DFT results

When orthorhombic silver sulphide (P212121) is calculated with DFT (r2SCAN) (remark: with most of the surface rearranged), the Wulff shape flatness is 1.127 and the sphericity Ψ of the equilibrium particle shape is 0.94.